Simulation summary

compound  symmetry  case  theory  result
monoclinic ordered In0.25Ga0.5Al0.25P  C2/m  in the InGa2AlAs4 lattice  LDA  N(E) within ~0.2 eV of EF 0.390 states/eV per atom
rhombohedral BNbSe  R-3m  uniaxially strained by +1.5% along [1-100], zero transverse strain  HISS+SOC  N(E) within ~0.2 eV of EF 0.151 states/eV per atom
trigonal Au2LaMgZn2  P-3m1  -  revTPSS  N(E) within ~0.2 eV of EF 0.566 states/eV per atom
SnCu  P6/mmm  -  LDA  N(E) within ~0.2 eV of EF 0.381 states/eV per atom; energy difference ΔE with respect to the P63/mmc phase 115.7 meV/atom
V6GeSn  Pm-3  -  r²SCAN  N(E) within ~0.2 eV of EF 1.470 states/eV per atom
Co2In3  P-3m1  -  SCAN  N(E) within ~0.2 eV of EF 0.565 states/eV per atom; spin polarization near EF -55.91 %; largest local magnetic moment (spin contribution) 1.278 μ_B
orthorhombic ordered Zr0.25Ti0.75B  Pmm2  -  GGA-PBEsol  N(E) within ~0.2 eV of EF 0.689 states/eV per atom; polycrystalline shear modulus in the Voigt-Reuss-Hill approximation 167.5 GPa; Hill-averaged Young's modulus 393.4 GPa; ν_VRH 0.174; speed of sound (longitudinal, polycrystalline) 9.048 km/s; S-wave velocity of the polycrystalline material 5.683 km/s
Ca2RuN2  I4/mmm  -  r2SCAN+rVV10  N(E) within ~0.2 eV of EF 0.451 states/eV per atom
WPt5  P-62m  +3% uniaxial strain along [1-100]  r²SCAN  N(E) within ~0.2 eV of EF 1.016 states/eV per atom; strain energy 9.719 meV/atom; uniaxial tensile stress (negative in compression) 6.296 GPa
trigonal InSbSn  P3m1  in the AuSnSb lattice  HSEsol  N(E) within ~0.2 eV of EF 0.341 states/eV per atom
tetragonal CuGa2S4  I-4  -  LDA  N(E) within ~0.2 eV of EF 0.826 states/eV per atom
trigonal LaNi2ScSn2  P-3m1  -  r²SCAN  N(E) within ~0.2 eV of EF 0.428 states/eV per atom
orthorhombic ordered Si0.5Ge0.125Sn0.375  Pmm2  under 1 GPa  rev-vdW-DF2  N(E) within ~0.2 eV of EF 0.043 states/eV per atom
WMoTaC3  P-6  on the lattice of WMoCrC3  r²SCAN  N(E) within ~0.2 eV of EF 0.315 states/eV per atom
cubic Al2Pd  Fm-3m  -  TM  N(E) within ~0.2 eV of EF 0.386 states/eV per atom; average Fermi velocity 10.54 10⁵ m/s
Y2AsTe  R3m  -  SCAN+rVV10  N(E) within ~0.2 eV of EF 0.489 states/eV per atom; average Fermi velocity 3.998 10⁵ m/s
tetragonal Co3MoTi4  P4/mmm  -  rVV10  N(E) within ~0.2 eV of EF 1.018 states/eV per atom
trigonal Bi3Sb2Te  P-3m1  -  r²SCAN  N(E) within ~0.2 eV of EF 0.590 states/eV per atom
cubic Cu4RhW  F-43m  -  r²SCAN  N(E) within ~0.2 eV of EF 0.599 states/eV per atom; directionally averaged bare plasma frequency 3.692 eV; (ρλ)_avg over directions 11.62 10⁻¹⁶ Ω m²
hexagonal ordered Hf0.5Ti0.5Al3  P-6m2  -  GGA-PBEsol  N(E) within ~0.2 eV of EF 0.572 states/eV per atom; polycrystalline shear modulus in the Voigt-Reuss-Hill approximation 65.12 GPa; Hill-averaged Young's modulus 162.8 GPa; elastic tensor component C11 202.7 GPa; elastic tensor component C12 65.31 GPa; elastic tensor component C13 69.74 GPa
TaS  P-6m2  -  rSCAN  N(E) within ~0.2 eV of EF 0.583 states/eV per atom; average Fermi velocity 6.602 10⁵ m/s
orthorhombic AgCd3  Cmmm  -  r2SCAN+SOC  N(E) within ~0.2 eV of EF 0.291 states/eV per atom; average Fermi velocity 11.43 10⁵ m/s
trigonal Rh3SbZn2  P-3m1  +3% strain applied along the [11-20] axis  GGA-PBEsol  N(E) within ~0.2 eV of EF 0.546 states/eV per atom; uniaxial tensile stress (negative in compression) 5.275 GPa
Ga3B2NSb4  R3m  -  MS2  N(E) within ~0.2 eV of EF 0.170 states/eV per atom